DFT results

YInCO (space group P63mc, no. 186) / PBEsol / Debye temperature from elastic constants 449.2 K